Calculated properties

At the DFT (PBEsol) level, ScVMo₂ (space group P2/m) (+1.5% biaxial strain in the (010) plane) shows a lowest optical phonon frequency at Γ (imaginary shown as negative) of 121.8 cm^-1. According to DFT (PBEsol), ZnS (space group P6₃mc) (-0.8% biaxial strain in the (0001) plane) has a cell parameter a of 3.756 Å, a length of lattice vector c of 43.53 Å, a D_calc of 4.260 g cm⁻³, an average distance from each atom to its closest neighbor of 2.309 Å, a minimum first-shell distance around S of 2.309 Å and a distance from S to its farthest first-shell neighbor of 2.319 Å. Measurements on unstrained ZnS (hexagonal, P63mc) find a density of 3980 kg/m³ (298 K). At the DFT (PBE) level, a freestanding sheet of BiSbTe₃ (+1.5% biaxial strain in its plane) shows an E_vac − E_CBM of 4.6 eV. According to PBE+D3, Au₄In₃Sn (space group Pmm2) (-2.4% uniaxial strain along [001]) has a calculated VBM–CBM gap of 0.0 eV. At the PET-OMAD-S (machine-learned potential) level, GaAlAsSb (space group C2/m) shows an E_form of 0.0 eV per atom. According to r2SCAN meta-GGA, LuAl₃O₆ (space group R3) (on the lattice of GaAl3O6) has a calculated VBM–CBM gap of 6.5 eV. According to DFT-LDA, ZrTiN2 (space group P2/m) (+2.4% uniaxial strain along [001]) has a DOS within ~0.4 eV of EF of 0.374 states/eV per atom. At the MACE-MPA-0+D3(BJ) (machine-learned potential) level, BiSb₃Te₆ (space group Cm) (+2.4% biaxial strain in the (100) plane) shows an E_strained − E_unstrained of 5.401 meV/atom and an average in-plane stress (tensile positive) of 1.093 GPa. According to DFT (PBE), MnNiP (space group P6̄2m) has a magnetization M of 0.8 μ_B/atom. According to r2SCAN meta-GGA, HfZrSiGeO₈ (space group I4̄m2) (+1.2% biaxial strain in the (001) plane) has a calculated VBM–CBM gap of 5.1 eV. At the PBE+U level, Sr₃TiFeO₆ (space group R3̄c) shows a magnetization M of 0.0 μ_B/atom. At the optB88-vdW level, TaGe (space group F4̄3m) shows a volume of 25 A^3/atom. At the DFT (PBE) level, ZrO2 (space group P42/nmc) (+0.75% biaxial strain in the (110) plane) shows a static k value of 128. Experimentally, unstrained ZrO2 (tetragonal, P42/nmc) has a static permittivity of 26 (ceramic, 298 K, at 100 kHz). At the HSE06@PBE level, Mo₂SeTe₃ (space group P3m1) shows a calculated direct band gap of 1.299 eV. At the DFT (PBEsol) level, Sn₃PbSe₄ (space group Pm3̄m) shows a cell parameter a of 5.985 Å, a D_calc of 6.811 g cm⁻³ and an average distance from each atom to its closest neighbor of 2.992 Å. At the HSEsol level, rutile HfO₂ shows a calculated direct band gap of 5.514 eV. Experimentally, HfO2 (phase not stated) has a smallest direct gap of 5.9 eV.